Computed values

| formula | symmetry | system | functional | result |
|---|---|---|---|---|
| GeSnSe4 | - | sheet | PBE+D3(BJ) | electron affinity (EA) 5.69 eV |
| monoclinic WTa6C7 | C2/m | - | r²SCAN | cell volume per atom 11.0 A^3/atom |